DFT results

Compound	System	Theory	Remark	Result
bare Ru(0001) surface	reaction [C2F3O2]* + Ru(tmm)(CO)3 → [C2F3O2]Ru(tmm)(CO)2* + CO (Ru(tmm)(CO)3 = tricarbonyl(trimethylenemethane)ruthenium) at a full inhibitor layer of CF3COOH (bound by CF3COOH → C2O2F3* + ½ H2; 6.3 per nm²), 1.57 nm² periodic slab model	r2SCAN+rVV10	not checked against measurements	reaction energy before product desorption, relative to the separated reactants 2.24 eV; ΔE, separated reactants → separated products 2.38 eV
bare Mo(110)	reaction NH3 → NH2* + H*, 1.12 nm² cell	RPBE//r2SCAN+rVV10	not checked against measurements	ΔE_r for forming the adsorbed products from the non-interacting reactants, with the surface annealed -1.34 eV
a-SiO2 (4.1 OH/nm²)	reaction O-H* + HfCp(NMe2)3 → O-Hf(C5H5)(NMe2)2* + HNMe2 (HfCp(NMe2)3 = (cyclopentadienyl)tris(dimethylamido)hafnium) at a full inhibitor layer of butyl(dimethylamino)dimethylsilane (bound by SiMe2(nBu)(NMe2) + H* → SiC6H15* + C2H7N; 2.1 per nm²), 1.45 nm² periodic slab model	ωB97M-V//r2SCAN+rVV10	not checked against measurements; a spectator ligand has slipped on or left its metal; one patch of a glass that a learned potential made; the slab has a lower form	reaction energy before product desorption, relative to the separated reactants -0.37 eV